Calculated properties

Sr3MoO6 (P21/c), at 8 GPa / HSE / calculated minimum direct band gap 3.997 eV
Cu6SnWSe8 (F-43m, cubic) / GGA-PBEsol (remark: doubtful: the gap is so narrow that the bands may be crossed or inverted) / calculated minimum direct band gap 0.037 eV